First-principles data

CH$_2$CCH on Al-terminated NiAl(100) by rev-vdW-DF2 → nearest surface Al distance from adsorbate C 2.01 Å, internal C-H bond length of the adsorbate 1.10 Å, max. C-C bond length (adsorbate) 1.47 Å